formula, symmetry, method, result
Y4FeGa12, Im-3m, DFT-r2SCAN, shear modulus G 54.2 GPa; Young's modulus 133 GPa; Poisson ratio 0.23; density ρ 6.62 g/cm³; bulk modulus −V(∂P/∂V) 82.4 GPa; A_U 0.01
K3AlF6, Fm-3m, DFT-r2SCAN, average QTAIM charge of K 0.90 e; average QTAIM charge of Al 2.63 e; average QTAIM charge of F -0.89 e
Mg6ZnSn, Amm2, DFT-r2SCAN, calculated band gap with SOC 0.00 eV
Na2LiFeN2, Ibam, r2SCAN+rVV10, principal EFG component V_zz at the Na site 0.41 ×10²¹ V/m²; Na-site field-gradient asymmetry parameter 0.40; Na quadrupolar coupling magnitude 1.03 MHz; frequency of the uppermost Na NQR line 0.531 MHz; principal EFG component V_zz at the Li site 0.08 ×10²¹ V/m²; Li-site field-gradient asymmetry parameter 0.39
La2RuCu, P21/m, DFT-r2SCAN, 3d orbital population per Cu atom (occupied states) 9.7; occupied Cu 3d band center relative to the Fermi level -3.29 eV
Y5Rh2Ge, I4/mcm, DFT-r2SCAN, principal EFG component V_zz at the Rh site -6.77 ×10²¹ V/m²; Rh-site field-gradient asymmetry parameter 0.54; principal EFG component V_zz at the Ge site -0.86 ×10²¹ V/m²; Ge-site field-gradient asymmetry parameter 0.00; Ge quadrupolar coupling magnitude 4.07 MHz; frequency of the uppermost Ge NQR line 0.678 MHz
V7Al45, C2/m, DFT-r2SCAN, 3d orbital population per V atom (occupied states) 4.3; occupied V 3d band center relative to the Fermi level -1.67 eV; 3p orbital population per Al atom (occupied states) 2.1; occupied Al 3p band center relative to the Fermi level -4.07 eV
ScHf2Pt3, Pmmn, DFT-r2SCAN, minimum hafnium–platinum bond distance d_min 2.68 Å; minimum scandium–platinum bond distance d_min 2.73 Å
K2LiInP2, Cmce, DFT-r2SCAN, P 3p-band center vs. VBM (occupied states) -1.51 eV
MgMn2Ge4O12, C2, r2SCAN+U, electron band mass 1.20 m0
Cd2P3I, C2/c, DFT-r2SCAN, average QTAIM charge of Cd 0.72 e; average QTAIM charge of P -0.30 e; average QTAIM charge of I -0.54 e
Cs5TlF6, C2/m, r2SCAN shifted to the HSE06 gap, long-wavelength refractive index 1.60; high-frequency dielectric constant 2.55; refractive index n (λ = 589 nm) 1.61; optical birefringence (λ → ∞) 0.001; optical anisotropy Δn (589 nm) 0.001; Abbe number 49
potassium octafluorotantalate(V), P63mc, DFT-r2SCAN, Pugh ratio (K/G) 2.30; longitudinal elastic wave velocity (v_l) 3.57 km s⁻¹; transverse speed of sound 1.87 km s⁻¹; average sound velocity 2.09 km s⁻¹; Debye temp. 251 K; minimum lattice thermal conductivity 0.66 W/(m K)
PtIn5, P21/m, DFT-r2SCAN, hyperbolic bandwidth 0.00 eV; average interband ε₂ between 800 and 2500 nm 76
TiNbP, Pnma, DFT-r2SCAN, mean atoms-in-molecules (AIM) basin volume for Ti 10.3 Å3; mean atoms-in-molecules (AIM) basin volume for Nb 15.9 Å3; mean atoms-in-molecules (AIM) basin volume for P 18.8 Å3
Rb4NiSbCl12, Cmmm, r2SCAN+U+rVV10, minimum nickel–chlorine bond distance d_min 2.25 Å; minimum antimony–chlorine bond distance d_min 2.39 Å; minimum rubidium–chlorine bond distance d_min 3.28 Å
EuAuP, P63/mmc, DFT-r2SCAN, ρλ figure of merit along the worst transport axis 123 ×10⁻¹⁶ Ω m²; charge-current spin polarization P_j 76 %
C40H20F8N4O8, P-1, r2SCAN+rVV10, 2p orbital population per N atom (occupied states) 3.5; N 2p-band center vs. VBM (occupied states) -5.24 eV; 2p orbital population per F atom (occupied states) 5.2; F 2p-band center vs. VBM (occupied states) -6.27 eV
Co3Mn3Sb2O16, P1, r2SCAN+U, largest on-site spin moment (sphere-integrated) 2.63 μ_B
SrLa2Zn3, P4/mmm, DFT-r2SCAN, total magnetic moment per atom 0.0 μ_B/atom
Ba3PtP, P21/c, r2SCAN+rVV10, net magnetization 0.046 T; DOS spin polarization at E_F 54 %
Cs8HfMo6O24, C2/m, DFT-HSE06, calculated energy band gap 5.6 eV
NiPd3Sb2, Cmc21, DFT-r2SCAN, DOS at E_F with SOC 0.26 per eV per atom
LaZnAsN, R3m, DFT-r2SCAN, 5d orbital population per La atom (occupied states) 1.8; occupied La 5d band center relative to the Fermi level -2.54 eV; 4f orbital population per La atom (occupied states) 0.2; occupied La 4f band center relative to the Fermi level -1.17 eV; 3d orbital population per Zn atom (occupied states) 9.9; occupied Zn 3d band center relative to the Fermi level -6.51 eV
MoH2Br8, C2/m, r2SCAN+rVV10, electron DOS mass m_de 2.4 m0; conduction-band effective DOS at 300 K 9.3e+19 cm⁻³; energy separation to the next conduction band 0.19 eV; effective mass of a hole (m*_h) 2.6 m0; hole density-of-states effective mass 4.8 m0; valence band effective density of states N_v at 300 K 2.7e+20 cm⁻³
YNi4Ge, Cmmm, DFT-r2SCAN, shear modulus G 72.7 GPa; Young's modulus 190 GPa; Poisson ratio 0.30; density ρ 7.99 g/cm³; bulk modulus −V(∂P/∂V) 161 GPa; A_U 0.19
SrNi2TeO6, R3, r2SCAN+U, average QTAIM charge of Sr 1.64 e; average QTAIM charge of Ni 1.32 e; average QTAIM charge of Te 3.34 e; average QTAIM charge of O -1.27 e
Ag2GeO4, Fddd, DFT-r2SCAN, hole effective mass along c 0.94 m0; a-axis hole effective mass 2.5 m0; effective mass of holes in the b direction 22 m0
K7CaY2B15O30, R32, DFT-HSE06, calculated energy band gap 6.2 eV
cuprous selenide, P43212, DFT-r2SCAN, average QTAIM charge of Cu 0.32 e; average QTAIM charge of Se -0.65 e
HoMoB4, Pbam, DFT-r2SCAN, hole effective mass along c 0.22 m0; a-axis hole effective mass 0.68 m0; effective mass of holes in the b direction 2.3 m0
magnesium tetraphosphide, P21/c, GW (G₀W₀@r2SCAN), calculated energy band gap 1.4 eV